With PBEsol, we obtain for NaCrSe2 (space group R3m) a lowest optical-branch frequency at the BZ center (negative for an imaginary mode) of 115.3 cm-1.
With PBEsol, we obtain for Mn4AuSiC2 (space group P-6m2) an electronic density of states near the Fermi level (within about 0.4 eV) of 0.656 states/eV per atom, a spin polarisation in the vicinity of the Fermi level of -12.67 % and a maximum site-projected spin moment of 2.114 Bohr magnetons.
With LDA, we obtain for Re substituting for Mn in VMnAl2 (space group P4/mmm) (1 in 8) (remark: doubtful: it includes the strain energy of another functional's geometry) a ΔE_sub of 0.44 eV.
With r2SCAN+rVV10, we obtain for Ni₂PtCo₃FeMn (space group P2/m) a net magnetization of 1.73 μ_B/atom.
Calculations on Sc₃GeTe₂ (space group Fddd) with HISS yield an electronic density of states near the Fermi level (within about 0.4 eV) of 0.326 states/eV per atom.
With r2SCAN+SOC, we obtain for a neutral C vacancy in TiW4CN4 (space group Amm2) (50-atom cell, from the pure elements) (remark: doubtful: it includes the strain energy of another functional's geometry) a defect formation energy of 2.58 eV.
Calculations on substitutional tellurium on the selenium site in AlHf₄C₂Se (space group P6̄m2) (on 1 of 4 sublattice sites) with r²SCAN yield a ΔE_sub of 1.99 eV.
With HSE03+SOC, we obtain for the (10-11) surface of YScO3 (space group R-3) (4.5 Å film) a theoretical bandgap energy of 3.49 eV. Experiment gives YScO3 (phase not stated) a band gap of 5.8 eV (film, co-sputtered on Ge).